Calculated properties

Within r2SCAN meta-GGA, the (22-41)[1-100] symmetric tilt grain boundary of hcp Ru is found to have a nearest-neighbor Ru-Ru distance (shortest) of 2.43 Å.